* Ca2Cu4SiGe (P-3m1, trigonal), (10-10) facet, thickness t = 3.5 Å: r²SCAN mean distance to the nearest neighbour 2.493 Å, distance between the film's outermost nuclei 2.376 Å, shortest distance between two atoms 2.378 Å
* In2Al2BAs5 (R3m, rhombohedral), (11-20) facet, thickness t = 4.0 Å: TM (remark: doubtful: it includes the strain energy of another functional's geometry) surface energy 0.43 J/m²
* FeIr2 (C2/m, monoclinic), (100) facet, thickness t = 4.7 Å: GGA-PBEsol (remark: not the ground state) calculated band gap 0.00 eV
* BaMg4In8 (C2/m, monoclinic), neutral In_i center, 26 atoms/cell: r²SCAN (remark: doubtful) density of states within about 0.4 eV of the Fermi level 0.371 states/eV per atom
* Li3H3N2 (Pm, monoclinic), neutral V_N center (4-fold site), 32 atoms/cell: GGA-PBEsol mean outward shift of the defect site's first shell of neighbours -0.336 Å, largest shift of a host atom 0.392 Å
* Zr2PbO2 (I4/mmm, tetragonal), Hf_Zr center, with 10% hafnium: r²SCAN lattice constant a 3.689 Å, lattice constant c 11.96 Å, mean distance from the doped site to its 4 nearest neighbours 2.118 Å, change in volume per atom -0.188 %
* LaNiGe3 (I4mm, tetragonal), (100) facet, thickness t = 4.4 Å: HISS density of states within about 0.2 eV of the Fermi level 0.343 states/eV per atom
* Ag3Te (Pm-3m, cubic): PET-MAD-S 1.6 (machine-learned potential) volume 20.3 Å³ per atom
* CaW2B6 (Immm, orthorhombic), Al_B center (8-fold site), on 1 of 18 sublattice sites: HSE density of states within about 0.4 eV of the Fermi level 0.241 states/eV per atom
* In4GaAlSb6 (P3m1, trigonal): BLYP (remark: doubtful: it includes the strain energy of another functional's geometry) formation energy -0.20 eV per atom
* La2Ru2GeSi (P4mm, tetragonal): r²SCAN elastic constant C33 71.48 GPa, elastic constant C44 21.25 GPa, Poisson's ratio (Hill average) 0.267, longitudinal speed of sound in a polycrystal 4.101 km/s, transverse speed of sound in a polycrystal 2.312 km/s, elastic Debye temperature 273.7 K
* Ni3Cu7 (C2/m, monoclinic): EAM (force field) bulk modulus 151 GPa